When Ga2SeS (space group Cm) is calculated with r²SCAN+D3(BJ)-ATM, the volume is 23.2 A^3/atom.
When In2TeS4 (space group I4/m) is calculated with GGA-PBEsol, the volume is 25.2 A^3/atom.
We ran optB88-vdW on Ga4AlBN4Sb2 (space group Cm, No. 8) and found that its volume is 15.6 A^3/atom.
We ran HSE on AlGaTe5 (space group I-4, No. 82) and found that its volume is 32.6 A^3/atom.